First-principles data

Mo3 N4 Ti1 (P-6m2, #187), +1.6% uniaxial strain along [11-20] | PBE | electronic density of states near the Fermi level (within about 0.2 eV) 0.455 states/eV per atom
Co1 Cu6 Pt1 (P-6m2, #187), +1.5% biaxial strain in the (0001) plane | PBE | electronic density of states near the Fermi level (within about 0.2 eV) 0.818 states/eV per atom | spin polarisation in the vicinity of the Fermi level -63.01 % | maximum spin magnetic moment on a single atom 1.592 Bohr magnetons | energy relative to the unstrained structure 4.643 meV per atom | avg. in-plane stress (+ = tension) 4.058 GPa
Mo3Co3Ge2Si (P-6) | LDA | electronic density of states near the Fermi level (within about 0.2 eV) 1.298 states/eV per atom
Au1 Ga1 In2 Sb4 (R3m, #160) | PBE | electronic density of states near the Fermi level (within about 0.2 eV) 0.470 states/eV per atom
Mo2 W1 (P-3m1, #164), +3.6% biaxial strain in the (0001) plane, other dimensions held | r2SCAN+rVV10 | electronic density of states near the Fermi level (within about 0.2 eV) 0.527 states/eV per atom | average vF 7.383 10⁵ m/s | energy relative to the unstrained structure 78.55 meV per atom | avg. in-plane stress (+ = tension) 20.58 GPa
Fe6CoPt (P4/mmm) | revPBE | electronic density of states near the Fermi level (within about 0.2 eV) 0.613 states/eV per atom | spin polarisation in the vicinity of the Fermi level -46.37 % | maximum spin magnetic moment on a single atom 2.726 Bohr magnetons
Ge1 Si3 W2 (Cm, #8) | r2SCAN+rVV10 | electronic density of states near the Fermi level (within about 0.2 eV) 0.080 states/eV per atom
fluorite-type cobalt disilicide | rSCAN | electronic density of states near the Fermi level (within about 0.2 eV) 0.324 states/eV per atom | average vF 7.804 10⁵ m/s
Co1 Mo1 Ni1 Si6 (I4mm, #107), +3% biaxial strain in the (001) plane, other dimensions held | LDA | electronic density of states near the Fermi level (within about 0.2 eV) 0.385 states/eV per atom
Fe (Im-3m), -1.6% biaxial strain in the (001) plane | r²SCAN | electronic density of states near the Fermi level (within about 0.2 eV) 0.847 states/eV per atom | average vF 4.071 10⁵ m/s | spin polarisation in the vicinity of the Fermi level 19.93 % | maximum spin magnetic moment on a single atom 2.351 Bohr magnetons; vs lab value: unstrained Fe (Im-3m): ordered moment 2.18 μB (for Fe, net of 3d and 4s parts, neutron diffraction)
B2 TlY | WC | electronic density of states near the Fermi level (within about 0.2 eV) 0.698 states/eV per atom | average vF 3.677 10⁵ m/s
Co1 Fe1 Ni1 Pt1 (Pmmm, #47) | PBEsol | electronic density of states near the Fermi level (within about 0.2 eV) 0.757 states/eV per atom | average vF 3.553 10⁵ m/s | spin polarisation in the vicinity of the Fermi level -49.76 % | maximum spin magnetic moment on a single atom 2.908 Bohr magnetons